DFT results

## BaNb(BO₃)₂ (space group R3̄)
r²SCAN results
C11: 250 GPa
C12: 87.1 GPa
C13: 67.0 GPa
C33: 84.0 GPa
C44: 19.8 GPa
C14: 10.0 GPa

## Ta₂Pt₉Ag (space group P4/mmm)
r²SCAN results
C11: 345 GPa
C12: 206 GPa
C13: 206 GPa
C33: 330 GPa
C44: 116 GPa
C66: 117 GPa

## BiAuS₂ (space group R3̄m)
r2SCAN+rVV10 results
C11: 57.0 GPa
C12: 34.5 GPa
C13: 59.5 GPa
C33: 172 GPa
C44: 1.7 GPa
C14: 2.7 GPa

## Ca₂Ni₂In (space group C2/c)
r²SCAN results
C11: 99.8 GPa
C12: 36.6 GPa
C13: 53.0 GPa
C22: 87.5 GPa
C23: 42.8 GPa
C33: 105 GPa

## Ba₂Ru₇O₁₈ (space group P1̄)
r²SCAN results
C24: -27.5 GPa
C25: -3.8 GPa
C26: -10.7 GPa
C34: -3.9 GPa
C35: -15.5 GPa
C36: 7.6 GPa

## Cs2RbV3F12 (space group P-1)
r2SCAN+U results
C11: 48.3 GPa
C12: 15.7 GPa
C13: 16.7 GPa
C22: 65.9 GPa
C23: 28.9 GPa
C33: 78.5 GPa

## Mn2ZrF8·6H2O (space group C2/c)
r2SCAN+U+rVV10 results
C44: 15.2 GPa
C55: 14.4 GPa
C66: 14.6 GPa
C15: -2.0 GPa
C25: -3.1 GPa
C35: 2.6 GPa

## Lu₃BiO₃ (space group C2/m)
r²SCAN results
C44: 43.7 GPa
C55: 52.4 GPa
C66: 56.2 GPa
C15: 10.7 GPa
C25: 6.6 GPa
C35: -14.3 GPa